Simulation summary

Calculations on the As_Si defect (site 2 of 3) in Sr2Pd3ZnSi4 [P-4m2] (x_As = 12.5%) with HISS yield a mean density of states in a window of roughly ±0.4 eV centred on EF of 0.324 states/eV per atom.
Calculations on AgAuAl2O4 [C2/m] with SevenNet-l3i5 (machine-learned potential) yield an E_f of -1.94 eV atom⁻¹.
With DFT-HSE06, we obtain for the (010) surface of RuCuO4 [P21/c] (8.7 Å film) a theoretical band-gap energy of 0.00 eV.
With PET-OMat-S (machine-learned potential), we obtain for the Cd_Ag defect (site 3 of 3) in Ag3Cu [P4/nmm] (1 out of 24) a substitutional energy of -0.20 eV.
Calculations on InGa4PAs4 [R3m] with DFT-PBEsol yield a lowest zone-center optical phonon frequency (negative if imaginary) of 36.95 cm⁻¹.
With DFT (LDA), we obtain for the Sn_Se defect in zinc-blende beryllium selenide (1 out of 27) (remark: doubtful: the moment doesn't fit the electron count, so bands are partly filled on this k-mesh) a net spin magnetic moment per cell of 1.184 μ_B and a largest on-site spin moment of 0.220 μ_B.
Calculations on Sc substituting for Ti in TiMo4 [R-3m] (1 in 7) with rMS-RPBEl (remark: doubtful: it includes the strain energy of another functional's geometry) yield a substitutional energy of 1.11 eV.
With OFR2, we obtain for LaPd2Ga [P63/mmc] (remark: doubtful: it includes the strain energy of another functional's geometry) an E_f of -0.84 eV atom⁻¹.
Calculations on the Ti_Ni defect in O1-nickel(IV) oxide [P-3m1] (1 out of 9) with HSE06+D3 yield a theoretical widest band gap in the vicinity of the Fermi level of 2.592 eV and a theoretical HOMO-LUMO energy gap ΔEHL of 2.592 eV.
With PBEsol+D3, we obtain for Li2La4AgAuO4Se4 [I-42m] (remark: doubtful: it includes the strain energy of another functional's geometry) a LiLa2AgO2Se2–LiLa2AuO2Se2 mixing energy (P-4m2 endmembers as reference) of -0.443 meV per atom.
With DFT-r2SCAN, we obtain for the (110) surface of ordered IrIn0.5Ga0.5 [P4/mmm] (slab thickness = 6.3 Å) a mean density of states in a window of roughly ±0.2 eV centred on EF of 0.711 states/eV per atom.
Calculations on ScCu3Ga2 [P63/mmc] with DFT-PBEsol yield a bulk modulus of 121 GPa.